Calculated properties

trigonal BaO₂Zn in P3₁21, -1% uniaxial strain parallel to [11̄00] / PET-MAD-S 1.6 (machine-learned potential) / E_strain: 0.381 meV per atom / uniaxial tensile stress (negative in compression): -0.737 GPa
CoPdCu2N in P4/mmm, -4.5% biaxial strain in the (001) plane, other dimensions held / DFT (r2SCAN) (remark: doubtful: the cells may be in different spin or electronic states, so their differences needn't come from the stated change) / E_strain: 57.18 meV per atom
tetragonal Ga₂Te₅ in I4/m, -2.4% equibiaxial strain in (001) / WC / E_strain: 6.626 meV per atom / average in-plane stress (tensile positive): -1.678 GPa
Cu2CdGeSe3Te in Cm, -0.5% uniaxial strain along [010] / DFT (LDA) / E_strain: 0.122 meV per atom / uniaxial tensile stress (negative in compression): -0.340 GPa
orthorhombic Cl₃K₂Tl in Immm, +0.5% equibiaxial strain in (100) / DFT-PBEsol / E_strain: 0.162 meV per atom / average in-plane stress (tensile positive): 0.166 GPa
rhombohedral ClH₆IO₂ in R3m, -3% equibiaxial strain in (0001) / r²SCAN+D3(BJ) / E_strain: 2.298 meV per atom / average in-plane stress (tensile positive): -0.855 GPa
monoclinic HgS₂Se₂Zn₃ in Pm, ε = +3% along [100], all other strain components zero / SOGGA / E_strain: 7.122 meV per atom / uniaxial tensile stress (negative in compression): 3.551 GPa
Zn2STe in P-4m2, -0.8% uniaxial strain along [001] / Stillinger-Weber (force field) / E_strain: 0.305 meV per atom / uniaxial tensile stress (negative in compression): -0.505 GPa